When Co$_{2}$Pt$_{3}$Cu$_{7}$ (Cmmm, orthorhombic) is calculated with DFT-PBEsol, the mean atomic volume is 12.2 Å³/atom. We ran DFT-PBEsol on Ti$_{3}$VO$_{6}$ (R3, rhombohedral) and found that its mean atomic volume is 10.0 Å³/atom. We ran DFT-PBEsol on Sc6SiSe3S2 (C2/m) and found that its mean atomic volume is 18.8 Å³/atom. When Hf$_{2}$ZrC$_{2}$N (P3m1, trigonal) is calculated with MACE-MPA-0 (machine-learned potential), the mean atomic volume is 12.4 Å³/atom. When TaSnSSe$_{3}$ (Pm, monoclinic) is calculated with rVV10, the mean atomic volume is 25.5 Å³/atom. When aluminium monotelluride (C2/m, monoclinic) is calculated with r2SCAN+D3(BJ), the mean atomic volume is 31.3 Å³/atom. When SrMn$_{2}$SiGe (Cmcm, orthorhombic) is calculated with AM05, the mean atomic volume is 17.5 Å³/atom. We ran PET-OMat-S (machine-learned potential) on TaV$_{2}$Ru (F$\bar{4}$3m, cubic) and found that its mean atomic volume is 14.6 Å³/atom.